DFT results

Crystal; Case; Theory; Remark; Result
Si(100)-2×1 with the dangling bond of every dimer atom saturated by one F; etch step (*Si)2(*SiF)SiF + H2O(g) → (*Si)2SiF(OH) + *SiHF (H2O breaking the Si-Si dimer bond), 1.18 nm² slab model; transition-state theory on RPBE//r2SCAN+rVV10; r2SCAN+rVV10 missed its lab check on barriers; "log10 of the rate of passage through the TS in s⁻¹ per free site from the gas-phase reactant at 1 Torr and 25 °C -17.5; log10 of the rate of passage through the TS in s⁻¹ per free site from the gas-phase reactant at 1 Torr and 250 °C -9.0; log10 of the rate of passage through the TS in s⁻¹ per free site from the gas-phase reactant at 1 Torr and 600 °C -4.4"
a-SiO2, surface OH number density = 4.1 per nm²; etch step (*O)3Si(OH) + HF(g) → (*O)3SiF + H2O(g) (HF replacing OH, with a neighbouring group of the surface as the proton's relay), Si site with initial Si–O bond lengths of 1.59, 1.61, 1.64 and 1.65 Å, cell area 1.45 nm²; transition-state theory on rev-vdW-DF2//r2SCAN+rVV10; "r2SCAN+rVV10 missed its lab check on barriers; one patch of a glass that a learned potential made; one site of one small amorphous model; the surface is metastable, as it has a lower form"; "lg(r/s⁻¹) per free surface site at 250 °C, starting from the gas at a pressure of 1 Torr 1.9; lg(r/s⁻¹) per free surface site at 600 °C, starting from the gas at a pressure of 1 Torr 1.8; log10 k (k in s⁻¹) at 25 °C, starting from the adsorbed state -0.1; log10 k (k in s⁻¹) at 250 °C, starting from the adsorbed state 4.8; log10 k (k in s⁻¹) at 600 °C, starting from the adsorbed state 7.4"
2×1-reconstructed Ge(001), otherwise Cl-terminated; reaction PH3(g) → PH2* + H* (dissociative adsorption) at the two atoms of one dimer (bare Ge and bare Ge), lateral cell area of 2.56 nm²; transition-state theory on HSE06-D3(BJ)//r2SCAN+rVV10 with a ωB97M-V cluster correction; r2SCAN+rVV10 missed its lab check on barriers; "log rate (base 10, s⁻¹ per free site) with the gas at 1 Torr as the initial state, at 500 °C 2.6; log10 k (s⁻¹) for barrier crossing from the adsorbed state, 300 °C 0.8; log10 k (s⁻¹) for barrier crossing from the adsorbed state, 400 °C 2.5; log10 k (s⁻¹) for barrier crossing from the adsorbed state, 500 °C 3.8"
H-terminated Si(001)-(2×1) with one subsurface Ge atom directly below the reaction site; "reaction Si3H8(g) + H* → SiH3* + Si2H6(g) (exchange with a surface group; the molecule's Si atom gives one of its own H atoms to the leaving group, and takes the surface's) at a surface Si atom, lateral cell area of 2.36 nm²"; transition-state theory on ωB97M-V//r2SCAN+rVV10 with a CCSD(T) cluster correction; "not checked against measurements; a higher saddle may lie on the way; a lower path may exist"; "log rate (base 10, s⁻¹ per free site) with the gas at 1 Torr as the initial state, at 400 °C -10.2; log rate (base 10, s⁻¹ per free site) with the gas at 1 Torr as the initial state, at 600 °C -7.5; log rate (base 10, s⁻¹ per free site) with the gas at 1 Torr as the initial state, at 800 °C -5.8; log rate (base 10, s⁻¹ per free site) with the gas at 1 Torr as the initial state, at 1000 °C -4.6; log10 k (s⁻¹) for barrier crossing from the adsorbed state, 400 °C -2.4; log10 k (s⁻¹) for barrier crossing from the adsorbed state, 600 °C 1.0"